First-principles data

rev-vdW-DF2 run on hydroxylated (101) face of α-cristobalite SiO2 with 4.9 OH nm⁻² present as single silanols, band of the O-H stretch of OH bonded to Si (2 modes per cell) at the reacting site after the step O-SiMe3* + WF6 → O-WF5* + SiMe3F (earlier: SiMe3(NMe2) binds at O-H and loses NMe2 as HNMe2), 1.6 nm² cell (remark: not checked against measurements; the product may have lower forms) finished: surface-normal component of the infrared intensity per cell = 56 km/mol
r²SCAN+rVV10 run on otherwise H-covered Si(110), band of the bend of SiH bonded to three Si (the lower in wavenumber of 2 such; one mode per cell) beside the reacting site before the step SiH3CH3(g) → SiH2CH3* + H* (at two bonded surface atoms (bare Si and bare Si)), 1.3 nm² cell (remark: not checked against measurements) finished: surface-normal component of the infrared intensity per cell = 0.5 km/mol